Computed values

| compound | symmetry | functional | coefficient of linear thermal expansion parallel to c at 300 K (machine learning force field) [ppm/°C] |
|---|---|---|---|
| YRu2Si2 | I4/mmm | a learned potential, quasi-harmonic to first order, on a structure that the potential relaxed and DFT didn't | 10.2 |
| YAl | Pm-3m | PET-OMAD, quasi-harmonic to first order, on a structure that the potential relaxed and DFT didn't | 13.3 |
| Zr5PdBi3 | P6_3/mcm | a learned potential, quasi-harmonic to first order, on a structure that the potential relaxed and DFT didn't | 13.5 |
| Ir5Zn2B2As | P4/mbm | a learned potential, quasi-harmonic to first order, on a structure that the potential relaxed and DFT didn't | 14.3 |
| BaAu4Ge12 | Im-3 | a learned potential, quasi-harmonic to first order, on a structure that the potential relaxed and DFT didn't | 10.8 |
| MoFe2B | Cmcm | a learned potential, quasi-harmonic to first order, on a structure that the potential relaxed and DFT didn't | 6.3 |
| Ca4Rh6TlP6 | Im-3m | a learned potential, quasi-harmonic to first order, on a structure that the potential relaxed and DFT didn't | 12.7 |
| Zr11OsSb4 | I422 | a learned potential, quasi-harmonic to first order, on a structure that the potential relaxed and DFT didn't | 10.4 |
| PdPt4Cd4 | I4/mmm | a learned potential, quasi-harmonic to first order, on a structure that the potential relaxed and DFT didn't | 11.4 |
| MgFeB2 | Pnma | a learned potential, quasi-harmonic to first order, on a structure that the potential relaxed and DFT didn't | 7.8 |
| MgTcB4 | Pbam | a learned potential, quasi-harmonic to first order, on a structure that the potential relaxed and DFT didn't | 5.8 |
| Mn2Co3B4 | Immm | a learned potential, quasi-harmonic to first order, on a structure that the potential relaxed and DFT didn't | 11.3 |